Simulation summary

crystal	functional	remark	d$_{min}$(adatom–H) at the lowest-energy adsorption site [Å]	vertical distance above the outermost atom of the clean surface, at the minimum-energy site [Å]	Bader charge at the most stable site [e]	adatom local spin magnetic moment, magnitude, by Hirshfeld analysis at the energetically most favorable site [Bohr magnetons]
single Al adatom on fully H-passivated 4H-SiC(0001), one H on every outermost Si atom	r²SCAN+rVV10	may depend on the cell and k-mesh	2.31	1.77	0.24	0.63